Simulation summary

1. triclinic Ni6Fe4CoPt in P1, no. 1: r²SCAN average distance from Pt to its 12 nearest neighbors 2.569 angstrom
2. V3PdCu in I4mm, (110) surface, 8.5 Å film: HSE DOS within ~0.2 eV of E_F 0.604 states/eV per atom
3. tetragonal La4PdNi(101) in P4/mcc, no. 124, thickness t = 4.7 Å: r²SCAN workfunction 2.70 eV
4. tetragonal Rh2Pd in I4/mmm, no. 139, Ni_{Rh}, 1/18 substitution: GGA-PBEsol substitutional energy 0.13 eV
5. rhombohedral BiSbSeTe2 in R-3m, no. 166, nanosheet, layer number N = 1: MS0 (remark: doubtful: it includes the strain energy of another functional's geometry) E_form -0.18 eV atom⁻¹
6. monoclinic CdHgZn3Te5 in Cm, no. 8: HSE unit-cell parameter a 7.722 angstrom, cell parameter along the b axis 4.458 angstrom, lattice constant c 18.47 angstrom
7. Cs2KIrBr6 in Fm-3m, Pd substituting for Ir, 1 in 4: DFT-LDA total spin moment per cell 1.004 μ_B, max. atomic spin moment m_s 0.442 μ_B
8. Sc3IrGa5 in P31m, neutral Ga vacancy (9-fold site), 27-atom cell: r²SCAN DOS within ~0.4 eV of E_F 0.379 states/eV per atom